DFT results

Calculations on Si3N4 [P31c] (α-Si3N4-type structure, in tension along [2-1-10], other stresses relaxed) with DFT (r2SCAN) yield a relative change in volume ΔV/V0 under 1% tensile strain of 0.5 %, a relative change in volume ΔV/V0 under 2.5% tensile strain of 1.3 %, a relative change in volume ΔV/V0 under 5% tensile strain of 2.6 %, a relative change in volume ΔV/V0 under 7.5% tensile strain of 3.9 %, a relative change in volume ΔV/V0 under 10% tensile strain of 5.1 % and a relative change in volume ΔV/V0 under 12.5% tensile strain of 6.4 %.
With DFT (r2SCAN), we obtain for an ordered alloy with Nb on 1 of 16 Mo sites in Mo [Im-3m] (neutral Mo15Nb cell of symmetry Pm-3m, in tension along [100], other stresses relaxed) a relative change in volume ΔV/V0 under 15% tensile strain of 5.8 % and a relative change in volume ΔV/V0 under 17.5% tensile strain of 6.0 %.
Calculations on ZnTe [F-43m] (in tension along [110], other stresses relaxed) with DFT (r2SCAN) yield a relative change in volume ΔV/V0 under 15% tensile strain of 5.1 %, a relative change in volume ΔV/V0 under 17.5% tensile strain of 5.5 %, a relative change in volume ΔV/V0 under 20% tensile strain of 5.9 %, a relative change in volume ΔV/V0 under 22.5% tensile strain of 5.9 %, a relative change in volume ΔV/V0 under 25% tensile strain of 6.1 % and a relative change in volume ΔV/V0 under 27.5% tensile strain of 6.1 %.
With DFT (r2SCAN), we obtain for PtAl2 [Fm-3m] (fluorite-type structure, in tension along [210], other stresses relaxed) (remark: past the first instability in r2SCAN) a relative change in volume ΔV/V0 under 25% tensile strain of 8.3 %, a relative change in volume ΔV/V0 under 27.5% tensile strain of 9.7 %, a relative change in volume ΔV/V0 under 30% tensile strain of 10.8 %, a relative change in volume ΔV/V0 under 32.5% tensile strain of 12.1 %, a relative change in volume ΔV/V0 under 35% tensile strain of 13.4 % and a relative change in volume ΔV/V0 under 37.5% tensile strain of 14.8 %.